r²SCAN predicts that Ba8Bi4O17 [Cm] has a r2SCAN-calculated gap in the absence of spin-orbit effects of 1.31 eV.

r²SCAN predicts that Ag2RuO2F4 [C2/m] has a r2SCAN-calculated gap in the absence of spin-orbit effects of 0.90 eV.

r²SCAN predicts that Cs2YScSe4 [P-3m1] has a r2SCAN-calculated gap in the absence of spin-orbit effects of 1.93 eV.

r²SCAN gives zinc-blende BeS [F-43m] a r2SCAN-calculated gap in the absence of spin-orbit effects of 3.59 eV. Experimentally, it has a band gap of 5.5 eV.

r²SCAN predicts that LiAlP2S6 [C2/c] has a r2SCAN-calculated gap in the absence of spin-orbit effects of 3.06 eV.

r²SCAN gives Na2ZnSnO4 [P2/m] a r2SCAN-calculated gap in the absence of spin-orbit effects of 2.26 eV.

r²SCAN gives Ag3SnF7 [Cm] a r2SCAN-calculated gap in the absence of spin-orbit effects of 1.41 eV.

r²SCAN gives AgInHfS3 [Cmcm] a r2SCAN-calculated gap in the absence of spin-orbit effects of 1.01 eV.

r²SCAN gives C14H16O5 [P-1] a r2SCAN-calculated gap in the absence of spin-orbit effects of 3.25 eV.

r²SCAN predicts that K2AuH3 [C2/c] has a r2SCAN-calculated gap in the absence of spin-orbit effects of 1.37 eV.

r²SCAN gives C13H16N4O4S [P-1] a r2SCAN-calculated gap in the absence of spin-orbit effects of 1.84 eV.

r²SCAN gives C6H5OF [P2_1] a r2SCAN-calculated gap in the absence of spin-orbit effects of 4.11 eV.